(11-20) CdZn2STe2 surface in P3m1, #156, 4.2 Å slab | PBEsol | ionization potential 5.5 eV